NiCu [C2/m]
functional: EAM (force field)
volume: 11.3 Å³/atom

AgBr4CoCu [I-4]
functional: PBE0
net magnetic moment: 0.43 μB/atom

Mn7Pd [Fm-3m]
functional: MACE-MPA-0 (machine-learned potential)
volume: 12.4 Å³/atom

IrMoTiV [F-43m]
functional: rMS-RPBEl
formation energy: -0.57 eV/atom

HfPd6Zn [P4/mmm], +1.5% biaxial strain in the (001) plane
functional: SevenNet-0 (machine-learned potential)
lowest optical phonon at the zone centre (negative if imaginary): 74.44 cm⁻¹

C4GeSi3Sn2 [R3m]
functional: optB88-vdW
volume: 14.9 Å³/atom

In2SSe5Y2 [Cm], -1.5% uniaxial strain along [001]
functional: r2SCAN+D3(BJ)
longest distance from Se to its first shell of neighbours: 2.766 Å
mean transverse strain: 0.499 %

AlAs4In4P [I-4m2]
functional: PET-OMAD-S (machine-learned potential)
lowest optical phonon at the zone centre (negative if imaginary): 44.86 cm⁻¹
mean lattice thermal conductivity at 300 K: 13.93 W/(m K)
lattice thermal conductivity across the c axis at 300 K: 16.05 W/(m K)
mean lattice thermal conductivity at 300 K with a single isotope of each element: 13.95 W/(m K)

Li2MnSnSe4 [I-4], -3% biaxial strain in the (001) plane
functional: SevenNet-l3i5 (machine-learned potential)
volume: 25.5 Å³/atom

Cr5Ga2Hf [P-4m2]
functional: DFT-r2SCAN
remark: without LO-TO splitting
highest zone-center phonon frequency: 352 cm-1

K2S2SbScTe2 [P2/m]
functional: HISS
theoretical band gap: 1.56 eV

Ba2ClP [R-3m]
functional: DFT (LDA)
remark: doubtful
hole mass (harmonic mean over directions): 1.056 m_e

Na2MgCl4 [Cmmm]
functional: PET-OMat-S+D3(BJ) (machine-learned potential)
volume: 23.5 Å³/atom

AgGe2SiP4 [Fmm2]
functional: DFT-HSE06
density of states within about 0.2 eV of the Fermi level: 0.131 states/eV per atom

Ba5SSe4 [Immm]
functional: PBEsol+D3(BJ)
theoretical smallest direct gap: 1.953 eV

Fe8Pd [I4/mmm]
functional: PET-OMat-S (machine-learned potential)
lowest optical phonon at the zone centre (negative if imaginary): 104.7 cm⁻¹

Cr2MoPt3Rh6 [C2/m]
functional: DFT-PBEsol
bulk modulus: 278 GPa

epsilon-Au3In, +0.75% biaxial strain in the (001) plane
functional: DFT-HSE06
density of states within about 0.2 eV of the Fermi level: 0.271 states/eV per atom
mean in-plane stress, positive in tension: 1.080 GPa

B2H6Ra [R3m]
functional: DD-RSH-CAM
theoretical smallest direct gap: 6.521 eV

As2Ga5N2P [R3m]
functional: DFT (LDA)
volume: 17.0 Å³/atom

AuInNiSn [P3m1]
functional: PBEsol+DMFT
theoretical band gap: 0.00 eV

In2Mg3O6 [R3m]
functional: DFT-HSE06
theoretical band gap: 2.93 eV

Al2O5Zn2 [Ima2]
functional: r2SCAN+D3(BJ)
volume: 9.7 Å³/atom

CuMgPt6 [Fm-3m]
functional: SG4
formation energy: -0.32 eV/atom